{"compound": "InGa₃PBi₃", "space_group": "Pmm2", "method": "vdW-DF3-opt1", "calculated band gap [eV]": 0.0}